Calculated properties

Compound & Space group & Case & Theory & Remark & Result \\
\hline
RuSi & Pm-3m & Hf migration by the vacancy mechanism, on Si's site, paired with a vacancy of Si, rich limits set by the pure elements or spontaneous vacancies, ignoring other compounds & r2SCAN & this method missed its lab check; diffusion in real samples may be far faster & activation energy of diffusion with equilibrium vacancies (Ru-rich) 3.98 eV; activation energy of diffusion with equilibrium vacancies (Si-rich) 4.25 eV \\
HfN & Fm-3m & Cr migration by the vacancy mechanism, on Hf's site, paired with a vacancy of Hf, rich limits set by the pure elements or spontaneous vacancies, ignoring other compounds & r2SCAN & this method missed its lab check; diffusion in real samples may be far faster & activation energy of diffusion with equilibrium vacancies (Hf-rich) 4.41 eV; activation energy of diffusion with equilibrium vacancies (N-rich) 3.53 eV \\
Os & P63/mmc & Sb migration by the vacancy mechanism, on Os's site, paired with a vacancy of Os & optB86b-vdW on r2SCAN geometries & the same calculation in r2SCAN missed its lab check on differences between solutes & activation energy of diffusion with equilibrium vacancies 5.70 eV; activation energy of diffusion at a fixed vacancy concentration 2.39 eV \\
MoC & P-6m2 & Hf migration by the vacancy mechanism, on Mo's site, paired with a vacancy of Mo, rich limits set by the pure elements or spontaneous vacancies, ignoring other compounds & optB86b-vdW on r2SCAN geometries & the same calculation in r2SCAN missed its lab check; diffusion in real samples may be far faster & activation energy of diffusion with equilibrium vacancies (Mo-rich) 8.75 eV; activation energy of diffusion with equilibrium vacancies (C-rich) 8.30 eV \\
cubic zirconium monocarbide (ZrC) & No. 225 & vacancy-mediated Mn diffusion, at a Zr lattice site with a paired Zr vacancy, rich limits bounded by the pure elements or by spontaneously forming vacancies, no competing compounds included & r2SCAN & this method missed its lab check; a lower path may be missing; diffusion in real samples may be far faster & activation energy of diffusion with equilibrium vacancies (Zr-rich) 10.99 eV; activation energy of diffusion with equilibrium vacancies (C-rich) 9.85 eV \\
orthorhombic molybdenum hemicarbide (Mo₂C) & No. 60 & vacancy-mediated Os diffusion, Mo-site substitution plus Mo vacancy, a < c < b cell convention, element-rich limits at the elemental phases or spontaneous vacancy onset, ignoring other compounds & PBEsol on r2SCAN geometries & the same calculation in r2SCAN missed its lab check; diffusion in real samples may be far faster & activation energy of diffusion with equilibrium vacancies (Mo-rich) 5.42 eV; activation energy of diffusion with equilibrium vacancies (C-rich) 5.12 eV \\
hexagonal vanadium mononitride (VN) & No. 187 & vacancy-mediated Al diffusion, Al on an N site next to an N vacancy, the lowest-energy complex having Al shifted to V's site, μ limits set by elemental references or spontaneous vacancies, other phases excluded & r2SCAN & this method missed its lab check; a structure wasn't relaxed in its final electronic state; an upper bound; diffusion in real samples may be far faster & activation energy of diffusion with equilibrium vacancies (V-rich) 3.25 eV; activation energy of diffusion with equilibrium vacancies (N-rich) 5.96 eV \\
orthorhombic zirconium disilicide (ZrSi₂) & No. 63 & vacancy-mediated Re diffusion, replacing Zr, paired with a vacancy on the Zr sublattice, axis lengths c < a < b, element-rich limits from the pure elements or spontaneous vacancy formation, ignoring other compounds & RPBE on r2SCAN geometries & the same calculation in r2SCAN missed its lab check; an upper bound; diffusion in real samples may be far faster & activation energy of diffusion with equilibrium vacancies (Zr-rich) 6.50 eV; activation energy of diffusion with equilibrium vacancies (Si-rich) 4.84 eV \\
tetragonal Ru₂Al₃ & No. 139 & vacancy-mediated Sb diffusion, from Sb_Ru plus V_Ru, ground-state pair has Sb moved to the Al sublattice, rich-limit chemical potentials from the elements or vanishing vacancy formation energy, competing compounds neglected & RPBE on r2SCAN geometries & the same calculation in r2SCAN missed its lab check; an upper bound; diffusion in real samples may be far faster & activation energy of diffusion with equilibrium vacancies (Ru-rich) 5.07 eV; activation energy of diffusion with equilibrium vacancies (Al-rich) 3.39 eV \\
hexagonal molybdenum monophosphide (MoP) & No. 187 & vacancy-mediated Mn diffusion, at a Mo lattice site with a paired Mo vacancy, rich limits bounded by the pure elements or by spontaneously forming vacancies, no competing compounds included & RPBE on r2SCAN geometries & the same calculation in r2SCAN missed its lab check; diffusion in real samples may be far faster & activation energy of diffusion with equilibrium vacancies (Mo-rich) 5.65 eV; activation energy of diffusion with equilibrium vacancies (P-rich) 4.40 eV \\
RuAl & Pm-3m & Y migration by the vacancy mechanism, on Ru's site, paired with a vacancy of Ru, rich limits set by the pure elements or spontaneous vacancies, ignoring other compounds & PBEsol on r2SCAN geometries & the same calculation in r2SCAN missed its lab check; an upper bound; diffusion in real samples may be far faster & activation energy of diffusion with equilibrium vacancies (Ru-rich) 3.78 eV; activation energy of diffusion with equilibrium vacancies (Al-rich) 2.53 eV \\
trigonal Ni₂Al₃ & No. 164 & vacancy-mediated K diffusion, at an Al lattice site with a paired Al vacancy, rich limits bounded by the pure elements or by spontaneously forming vacancies, no competing compounds included & PBEsol on r2SCAN geometries & the same calculation in r2SCAN missed its lab check; an upper bound; diffusion in real samples may be far faster & activation energy of diffusion with equilibrium vacancies (Ni-rich) 2.07 eV; activation energy of diffusion with equilibrium vacancies (Al-rich) 3.11 eV \\